According to r2SCAN+rVV10, the (021) surface of La3AgO (space group Cmcm) has a workfunction of 3.1 eV.
According to DFT-HSE06, LaZnPO (space group P4/nmm) has an electron complexity factor (HSE06) of 1.3, a minimum eigenvalue of the electron effective mass tensor at the HSE06 level of 0.20 m₀, a me* (HSE06, heaviest direction) of 0.97 m₀, a smallest HSE06-calculated vertical energy difference between the electron band and the next band near the CB edge of 0.52 eV, an assured n-type complexity factor calculated with the HSE06 hybrid functional of 1.3 and an assured m*_DOS,e (HSE06) of 0.32 m₀.
At the DFT-r2SCAN level, PrNdTe (space group I4/mmm) shows a spectral width of the hyperbolic region of 0.00 eV, a chroma of 12, a lightness in CIE L*a*b* colour space of 78, a CIELAB red–green component of -1, a b* component in CIE L*a*b* color space of 12 and a smallest principal plasma frequency ħω_p of 2.37 eV.
At the DFT-r2SCAN level, CsPaO3 (space group Pm-3m) shows a net magnetic moment μ of 0.0 μB per atom.
At the Boltzmann equation in r2SCAN+rVV10 level, Y3CuSnSe7 (space group P63) shows a coherence fraction κC/(κP + κC) at 300 K from r2SCAN BTE calculations of 25.88 %, a max/min LTC anisotropy at 300 K (DFT-r2SCAN + BTE) of 1.06, a r2SCAN BTE phonon thermal conductivity κph in the direction of poorest heat conduction at 300 K of 0.86 W/(m K), a mean relative spectral width of the phonon modes at 300 K from Boltzmann transport theory at the r²SCAN level of 2.39 % and an orientation-averaged phonon thermal conductivity at 300 K from r²SCAN Boltzmann transport calculations of 0.87 W/(m K).
At the DFT-r2SCAN level, Cu2InAlSeS3 (space group P1) shows a ΔHf of -0.8 eV atom⁻¹.
According to HSE06+D3, InGeSe (space group R-3m) (temperature: 300, grain: 20) has a phonon thermal conductivity in the direction of highest conductivity at 300 K from HSE06 Boltzmann transport calculations of 16.68 W/(m K), an orientation-averaged phonon thermal conductivity at 300 K excluding phonon-isotope scattering (BTE with the HSE06 hybrid functional) of 12.62 W/(m K), a fractional four-phonon scattering rate Γ4/Γ_tot of heat-carrying phonons at 300 K from the HSE06 Boltzmann transport equation (BTE) of 13.5 %, a HSE06 BTE mean free path Λ50 at 50% thermal conductivity accumulation at 300 K of 87.7 nm, a phonon thermal conductivity along a at 300 K from the BTE with HSE06 force constants of 16.68 W/(m K) and a HSE06-BTE κl ∥ b at 300 K of 16.68 W/(m K).
According to r2SCAN+D4, the (001) surface of Hf3Se2 (space group I4/mmm) has a workfunction of 3.9 eV.
At the r2SCAN+rVV10 level, ordered AgTe0.5S1.5 (space group Cc) shows a net magnetic moment μ of 0.0 μB per atom.
According to DFT-r2SCAN, the (111) surface of HfZrO (space group P21/c) has a workfunction of 3.1 eV.
According to r2SCAN+U, Sr6MnSc(BO3)6 (space group P-1) has a phonon mean free path at 50% cumulative lattice thermal conductivity at 300 K (BTE, r2SCAN+U) of 27.4 nm and a relative weight of four-phonon processes in the scattering of heat-conducting phonons at 300 K (r2SCAN+U Boltzmann transport) of 5.2 %.
According to DFT-r2SCAN, Ca3Ga3TaSi2O14 (space group P321) has a net magnetic moment μ of 0.0 μB per atom.